DFT results

Calculations on Cd2GeSiN4 (I-4, #82) with PET-OMAD-S (machine-learned potential) yield a G_VRH of 72.74 GPa, a Young's modulus (Voigt–Reuss–Hill average) of 190.6 GPa, an elastic stiffness constant C11 of 248.3 GPa, an elastic stiffness constant C12 of 132.2 GPa, an elastic stiffness constant C13 of 139.7 GPa and an elastic stiffness constant C33 of 194.9 GPa. With HLE17, we obtain for PdCrSe4 (P2/m) a net magnetization of 0.42 Bohr magnetons per atom. With TASK, we obtain for PbCdSTe (R3m, #160) (at p = 1.5 GPa) a calculated min. direct gap of 1.317 eV. With PBEsol, we obtain for Mg2Hg4SSe5 (P3m1, #156) a volume per atom of 27.4 Å³/atom.